{"formula": "Zr2NbAg", "sg": "P4/mmm, #123", "case": "(110) surface, 9.6 Å thick film", "xc": "DFT-LDA", "theoretical bandgap energy [eV]": 0.0}
{"formula": "Sr2YCu3O6", "case": "thin film exposing the (101) face, ~11 Å thick, indexed on the ordered crystal's axes", "xc": "DFT (PBEsol)", "density of states within about 0.2 eV of the Fermi energy [states/eV per atom]": 0.298}
{"formula": "ZrTa2Ir2Ga2", "sg": "R-3m, #166", "xc": "HSE06 hybrid DFT", "density of states within about 0.2 eV of the Fermi energy [states/eV per atom]": 0.164}
{"formula": "InGaTe", "sg": "P3m1, #156", "case": "(11-20) surface, 4.2 Å thick film", "xc": "r2SCAN meta-GGA", "valence band maximum below the vacuum level [eV]": 4.4}
{"formula": "CaPtP", "sg": "P213, #198", "case": "(001) surface, 9.3 Å thick film", "xc": "DFT (PBEsol)", "density of states within about 0.2 eV of the Fermi energy [states/eV per atom]": 0.370}
{"formula": "Mn3GeC", "sg": "R-3m, #166", "case": "lead substitutional on germanium (Pb_Ge), 1/7 substitution", "xc": "r2SCAN meta-GGA", "lattice constant a [Å]": 5.738, "c-axis length [Å]": 7.022, "⟨d⟩ from the doped site to its 12 NNs [Å]": 2.960, "relative change in volume per atom [%]": 1.510}
{"formula": "Ba2V2Ni2AsP3", "sg": "C2, #5", "xc": "SOGGA", "remark": "doubtful: it includes the strain energy of another functional's geometry", "formation energy [eV atom⁻¹]": -0.9}
{"formula": "V5Cr4Ni", "sg": "P4/mmm, #123", "case": "(101) surface, 5.7 Å thick film", "xc": "HSE06 hybrid DFT", "vacuum work function [eV]": 3.7}
{"formula": "Rh2AgSe4", "sg": "I41/amd, #141", "case": "neutral rhodium antisite on the silver site (Rh_Ag), supercell of 28 atoms", "xc": "r2SCAN meta-GGA", "mean outward NN displacement Δr around the defect [Å]": -0.140, "maximum host-atom displacement Δr_max [Å]": 0.146}
{"formula": "iridium monoboride", "sg": "Cmcm, #63", "case": "(100) surface, 4.0 Å thick film", "xc": "HSE06 hybrid DFT", "density of states within about 0.2 eV of the Fermi energy [states/eV per atom]": 0.358}
{"formula": "Pd2BiTe3", "sg": "P-3m1, #164", "case": "selenium substitutional on tellurium (Se_Te), 1/18 substitution", "xc": "AM05", "density of states within about 0.4 eV of the Fermi energy [states/eV per atom]": 0.495}
{"formula": "BaGd2PdO5", "sg": "P4/mbm, #127", "case": "(101) surface, 8.7 Å thick film", "xc": "HSE03", "largest atomic spin magnetic moment [Bohr magnetons]": 6.846}
{"formula": "NbMn2", "sg": "P63/mmc, #194", "case": "(10-10) surface, 8.2 Å thick film", "xc": "DFT (PBEsol)", "surface energy γ [J m⁻²]": 3.3}
{"formula": "Cd5S3SeTe", "sg": "Imm2, #44", "case": "(010) surface, 8.5 Å thick film", "xc": "DFT-LDA", "valence band maximum below the vacuum level [eV]": 5.5}
{"formula": "Ca3AuIn3Ge2", "sg": "P-62m", "case": "(10-10) surface, 12.7 Å film", "xc": "HSE06 hybrid DFT", "theoretical bandgap energy [eV]": 0.0}
{"formula": "YAgAl4Ge2", "sg": "R-3m, #166", "xc": "DFT-LDA", "density of states within about 0.2 eV of the Fermi energy [states/eV per atom]": 0.203}
{"formula": "CsLiMgS2", "sg": "I-4m2, #119", "case": "neutral lithium-site vacancy (V_Li), supercell of 25 atoms", "xc": "DFT (PBEsol)", "net spin magnetisation per cell [Bohr magnetons]": 0.999, "largest atomic spin magnetic moment [Bohr magnetons]": 0.104}
{"formula": "WRu4Al3", "sg": "I4/mmm, #139", "xc": "r2SCAN meta-GGA", "lattice constant a [Å]": 4.263, "c-axis length [Å]": 12.03}
{"formula": "ScMo2Al2In2", "sg": "Imm2", "xc": "HISS", "bulk elastic modulus [GPa]": 142}
{"formula": "ZnC2O4", "sg": "P21/c", "case": "Ag substituting for Zn, 1 in 4", "xc": "HSE06+D3(BJ)", "remark": "doubtful: it includes the strain energy of another functional's geometry", "substitutional energy [eV]": 3.8}
{"formula": "Co2Ge", "case": "(100) film, about 7 Å thick", "xc": "HISS", "remark": "doubtful: the run may have ended in a false, metastable or unconverged electronic or spin state", "vacuum work function [eV]": 4.6}
{"formula": "Cr3MnGa2", "sg": "P4mm, #99", "case": "germanium substitutional on gallium (Ge_Ga) (next to 6 Cr, 4 Ga and 4 Mn), 1/8 substitution", "xc": "DFT (PBEsol)", "substitutional energy [eV]": 0.1}
{"formula": "Co2Pt2Cu", "sg": "Imm2, #44", "case": "(010) surface, 7.2 Å thick film", "xc": "SevenNet-0 (machine-learned potential)", "surface energy γ [J m⁻²]": 1.7}
{"formula": "AgBS2", "case": "thin film exposing the (001) face, ~9 Å thick, indexed on the ordered crystal's axes", "xc": "r2SCAN meta-GGA", "valence band maximum below the vacuum level [eV]": 6.2}